Calculated properties

With HSE06+SOC, we obtain for electrons as charge carriers in La2Si3O9 [P63/m, no. 176] a thermopower at 900 K for a doping level of 1e+18 cm⁻³ of -704 μV/K, a thermopower at 900 K for a doping level of 1e+19 cm⁻³ of -505 μV/K, a thermopower at 900 K for a doping level of 1e+20 cm⁻³ of -309 μV/K and a thermopower at 900 K for a doping level of 1e+21 cm⁻³ of -125 μV/K.

With r2SCAN+SOC, we obtain for electrons as charge carriers in orthorhombic distrontium germanide [Pnma, no. 62] (remark: The undoped crystal's own electrons and holes change the coefficient by 10 μV/K or more up to 10¹⁹ per cm³ at 900 K, and the second set's often at heavier doping and lower temperature too. Those values hang on the gap, and on giving electrons and holes the same relaxation time. r2SCAN usually makes a gap too narrow. HSE06 gives these bands a gap of 0.82 eV) a thermopower at 900 K for a doping level of 1e+18 cm⁻³ of -323 μV/K, a thermopower at 900 K for a doping level of 1e+19 cm⁻³ of -330 μV/K, a thermopower at 900 K for a doping level of 1e+20 cm⁻³ of -180 μV/K and a thermopower at 900 K for a doping level of 1e+21 cm⁻³ of -109 μV/K.

Calculations on mobile holes (h⁺) in BaHf(PO4)2 [C2/m, no. 12] with HSE06+SOC yield a thermopower at 900 K for a doping level of 1e+18 cm⁻³ of 832 μV/K, a thermopower at 900 K for a doping level of 1e+19 cm⁻³ of 634 μV/K, a thermopower at 900 K for a doping level of 1e+20 cm⁻³ of 435 μV/K and a thermopower at 900 K for a doping level of 1e+21 cm⁻³ of 239 μV/K.

Calculations on mobile holes (h⁺) in Sr3W2O9 [C2/c, no. 15] with r2SCAN+SOC yield a thermopower at 900 K for a doping level of 1e+18 cm⁻³ of 822 μV/K, a thermopower at 900 K for a doping level of 1e+19 cm⁻³ of 624 μV/K, a thermopower at 900 K for a doping level of 1e+20 cm⁻³ of 426 μV/K and a thermopower at 900 K for a doping level of 1e+21 cm⁻³ of 228 μV/K.

With r2SCAN+SOC, we obtain for electrons in MgCrO4 [Cmcm] a thermopower at 900 K for a doping level of 1e+18 cm⁻³ of -825 μV/K, a thermopower at 900 K for a doping level of 1e+19 cm⁻³ of -626 μV/K, a thermopower at 900 K for a doping level of 1e+20 cm⁻³ of -429 μV/K and a thermopower at 900 K for a doping level of 1e+21 cm⁻³ of -236 μV/K.

Calculations on electrons in AgSnSeF [P4/nmm] with HSE06+SOC yield a thermopower at 900 K for a doping level of 1e+18 cm⁻³ of -724 μV/K, a thermopower at 900 K for a doping level of 1e+19 cm⁻³ of -527 μV/K, a thermopower at 900 K for a doping level of 1e+20 cm⁻³ of -330 μV/K and a thermopower at 900 K for a doping level of 1e+21 cm⁻³ of -143 μV/K.

With HSE06+SOC, we obtain for electrons in LaAg5F8 [I-4m2] a thermopower at 900 K for a doping level of 1e+18 cm⁻³ of -559 μV/K, a thermopower at 900 K for a doping level of 1e+19 cm⁻³ of -362 μV/K and a thermopower at 900 K for a doping level of 1e+20 cm⁻³ of -176 μV/K.

Calculations on mobile holes (h⁺) in K2GeF6 (potassium germanium fluoride) [P-3m1, no. 164] with HSE06+SOC (remark: The holes are so heavy that they may hop rather than move in bands, which the calculation assumes) yield a thermopower at 900 K for a doping level of 1e+18 cm⁻³ of 942 μV/K, a thermopower at 900 K for a doping level of 1e+19 cm⁻³ of 744 μV/K, a thermopower at 900 K for a doping level of 1e+20 cm⁻³ of 545 μV/K and a thermopower at 900 K for a doping level of 1e+21 cm⁻³ of 346 μV/K.

Calculations on electrons as charge carriers in CsZn2(BO3)Cl2 [R32, no. 155] with HSE06+SOC yield a thermopower at 900 K for a doping level of 1e+18 cm⁻³ of -540 μV/K, a thermopower at 900 K for a doping level of 1e+19 cm⁻³ of -344 μV/K and a thermopower at 900 K for a doping level of 1e+20 cm⁻³ of -160 μV/K.

Calculations on mobile holes (h⁺) in RbTmS2 [R-3m, no. 166] with hybrid DFT (HSE06) yield a thermopower at 900 K for a doping level of 1e+18 cm⁻³ of 708 μV/K, a thermopower at 900 K for a doping level of 1e+19 cm⁻³ of 510 μV/K, a thermopower at 900 K for a doping level of 1e+20 cm⁻³ of 314 μV/K and a thermopower at 900 K for a doping level of 1e+21 cm⁻³ of 141 μV/K.

With HSE06+SOC, we obtain for electrons in NaMg(SO4)F·2H2O [P21/m] a thermopower at 900 K for a doping level of 1e+18 cm⁻³ of -552 μV/K, a thermopower at 900 K for a doping level of 1e+19 cm⁻³ of -355 μV/K and a thermopower at 900 K for a doping level of 1e+20 cm⁻³ of -170 μV/K.

With HSE06+SOC, we obtain for mobile holes (h⁺) in orthorhombic calcium dichloride [Pnnm, no. 58] a thermopower at 900 K for a doping level of 1e+18 cm⁻³ of 868 μV/K, a thermopower at 900 K for a doping level of 1e+19 cm⁻³ of 670 μV/K, a thermopower at 900 K for a doping level of 1e+20 cm⁻³ of 472 μV/K and a thermopower at 900 K for a doping level of 1e+21 cm⁻³ of 276 μV/K.

Calculations on electrons in Zn2Te3O8 [C2/c] with HSE06+SOC yield a thermopower at 900 K for a doping level of 1e+18 cm⁻³ of -754 μV/K, a thermopower at 900 K for a doping level of 1e+19 cm⁻³ of -556 μV/K, a thermopower at 900 K for a doping level of 1e+20 cm⁻³ of -357 μV/K and a thermopower at 900 K for a doping level of 1e+21 cm⁻³ of -159 μV/K.

With r2SCAN+SOC, we obtain for mobile holes (h⁺) in Pd5GaP [P4/mmm, no. 123] (remark: The undoped crystal's own electrons and holes change the coefficient by 10 μV/K or more up to 10²⁰ per cm³ at 300 K, up to 10²¹ at 600 K and up to 10²¹ at 900 K, and the second set's often at heavier doping and lower temperature too. Those values, of which some even have their sign reversed, hang on the overlap, and on giving electrons and holes the same relaxation time. r2SCAN can close a real gap) a thermopower at 900 K for a doping level of 1e+18 cm⁻³ of -5 μV/K, a thermopower at 900 K for a doping level of 1e+19 cm⁻³ of -5 μV/K, a thermopower at 900 K for a doping level of 1e+20 cm⁻³ of -4 μV/K and a thermopower at 900 K for a doping level of 1e+21 cm⁻³ of 6 μV/K.

With HSE06+SOC, we obtain for electrons as charge carriers in Ba6ZrS8 [Fm-3m, no. 225] a thermopower at 900 K for a doping level of 1e+18 cm⁻³ of -686 μV/K, a thermopower at 900 K for a doping level of 1e+19 cm⁻³ of -488 μV/K, a thermopower at 900 K for a doping level of 1e+20 cm⁻³ of -292 μV/K and a thermopower at 900 K for a doping level of 1e+21 cm⁻³ of -116 μV/K.

Calculations on electrons as charge carriers in InGa2AlS6 [C2/c, no. 15] with r2SCAN+SOC yield a thermopower at 900 K for a doping level of 1e+18 cm⁻³ of -588 μV/K, a thermopower at 900 K for a doping level of 1e+19 cm⁻³ of -393 μV/K, a thermopower at 900 K for a doping level of 1e+20 cm⁻³ of -219 μV/K and a thermopower at 900 K for a doping level of 1e+21 cm⁻³ of -78 μV/K.

With HSE06+SOC, we obtain for holes in Zn3SeS2 [Cc] a thermopower at 900 K for a doping level of 1e+18 cm⁻³ of 711 μV/K, a thermopower at 900 K for a doping level of 1e+19 cm⁻³ of 513 μV/K, a thermopower at 900 K for a doping level of 1e+20 cm⁻³ of 319 μV/K and a thermopower at 900 K for a doping level of 1e+21 cm⁻³ of 147 μV/K.

Calculations on electrons as charge carriers in Rb2Si2O5 (rubidium disilicate) [C2/c, no. 15] with HSE06+SOC yield a thermopower at 900 K for a doping level of 1e+18 cm⁻³ of -545 μV/K, a thermopower at 900 K for a doping level of 1e+19 cm⁻³ of -348 μV/K and a thermopower at 900 K for a doping level of 1e+20 cm⁻³ of -162 μV/K.

Calculations on electrons as charge carriers in C20H26O16Zn2 [P-1, no. 2] with HSE06+SOC yield a thermopower at 900 K for a doping level of 1e+18 cm⁻³ of -702 μV/K, a thermopower at 900 K for a doping level of 1e+19 cm⁻³ of -504 μV/K, a thermopower at 900 K for a doping level of 1e+20 cm⁻³ of -304 μV/K and a thermopower at 900 K for a doping level of 1e+21 cm⁻³ of -84 μV/K.

Calculations on electrons as charge carriers in NaScGe2O6 [C2/c, no. 15] with r2SCAN+SOC yield a thermopower at 900 K for a doping level of 1e+18 cm⁻³ of -548 μV/K, a thermopower at 900 K for a doping level of 1e+19 cm⁻³ of -352 μV/K and a thermopower at 900 K for a doping level of 1e+20 cm⁻³ of -168 μV/K.

With r2SCAN+SOC, we obtain for electrons in BaLaAuS3 [Cmcm] a thermopower at 900 K for a doping level of 1e+18 cm⁻³ of -686 μV/K, a thermopower at 900 K for a doping level of 1e+19 cm⁻³ of -488 μV/K, a thermopower at 900 K for a doping level of 1e+20 cm⁻³ of -293 μV/K and a thermopower at 900 K for a doping level of 1e+21 cm⁻³ of -119 μV/K.

Calculations on mobile holes (h⁺) in Sr5Se4S [I4/mmm, no. 139] with r2SCAN+SOC yield a thermopower at 900 K for a doping level of 1e+18 cm⁻³ of 656 μV/K, a thermopower at 900 K for a doping level of 1e+19 cm⁻³ of 458 μV/K, a thermopower at 900 K for a doping level of 1e+20 cm⁻³ of 267 μV/K and a thermopower at 900 K for a doping level of 1e+21 cm⁻³ of 121 μV/K.

With r2SCAN+SOC, we obtain for electrons as charge carriers in BaSe3 (barium triselenide) [P-421m, no. 113] a thermopower at 900 K for a doping level of 1e+18 cm⁻³ of -683 μV/K, a thermopower at 900 K for a doping level of 1e+19 cm⁻³ of -492 μV/K, a thermopower at 900 K for a doping level of 1e+20 cm⁻³ of -302 μV/K and a thermopower at 900 K for a doping level of 1e+21 cm⁻³ of -141 μV/K.

With r2SCAN+SOC, we obtain for electrons as charge carriers in CuScSb2S5 [Cmc21, no. 36] (remark: The undoped crystal's own electrons and holes change the coefficient by 10 μV/K or more up to 10¹⁸ per cm³ at 900 K, and the second set's often at heavier doping and lower temperature too. Those values hang on the gap, and on giving electrons and holes the same relaxation time. r2SCAN usually makes a gap too narrow. HSE06 gives these bands a gap of 1.53 eV) a thermopower at 900 K for a doping level of 1e+18 cm⁻³ of -541 μV/K, a thermopower at 900 K for a doping level of 1e+19 cm⁻³ of -386 μV/K, a thermopower at 900 K for a doping level of 1e+20 cm⁻³ of -211 μV/K and a thermopower at 900 K for a doping level of 1e+21 cm⁻³ of -95 μV/K.